## gas-phase ion-pair formation e⁻ + HfEtCl2 → HfEtCl⁺ (rearranged) + Cl⁻ + e⁻
r2SCAN-D4//ωB97X-D3(BJ) results
remark: not checked against measurements
thermochemical threshold energy at 0 K: 8.24 eV

## a-In–Ga–Zn–O with cation ratio In:Ga:Zn = 2:1:1, In atom (bonded to 6 O; to 5 O without the defect; 3.08 Å from the defect) at an O vacancy (charge +2; the missing O was bonded to 1 In and 2 Ga; nearest metals Ga at 2.3 Å, In at 2.5 Å, Ga at 2.6 Å, In at 3.1 Å and In at 3.6 Å)
LAK on r2SCAN geometries results
remark: such values missed their lab check, which had only other elements; a learned potential made the glass
quadrupole coupling C_Q of ¹¹⁵In: 246 MHz